Q: What does RPBE//rev-vdW-DF2 give for *MoOF$_4$ → *MoOF$_3$ + *F on Mo(110) predosed with aluminum to 14.3 atoms nm⁻² (supercell area of 1.12 nm²)?
A: The transition-state level on the energy profile, with the gas-phase reactant as zero is -1.83 eV and the ΔΔE_TS (covered − clean, each vs. gas phase) is -0.19 eV.

Q: What does RPBE//rev-vdW-DF2 give for the elementary step Ru(acac)2(CO)$_2$* → Ru(acac)2(CO)* + CO* on Ru(0001) with 15.7 Zn nm⁻² preadsorbed (1.59 nm² cell, acac: acetylacetonate)?
A: The transition-state level on the energy profile, with the gas-phase reactant as zero is 3.60 eV.

Q: What does RPBE//rev-vdW-DF2 give for CH$_3$CH$_2$I(ads) → CH$_2$CH$_2$I(ads) + H(ads) on Me-amd-precovered (2.5 nm⁻²) Rh(111) (1.57 nm² cell, Me-amd: N,N'-dimethylacetamidinate) (remark: a reactant or product has no intact minimum)?
A: The transition-state level on the energy profile, with the gas-phase reactant as zero is 1.51 eV.

Q: What does RPBE//rev-vdW-DF2 give for the reaction Ir(hfac)(CO)2* → Ir(CO)2* + hfac* on Ir(211) precovered with 7.7 NH per nm² (1.82 nm² cell, hfac: hexafluoroacetylacetonate) (remark: the barrier may be far too high, as the path may not begin at the reactant's lowest pose; DFT didn't follow the whole path)?
A: The transition-state level on the energy profile, with the gas-phase reactant as zero is 0.90 eV.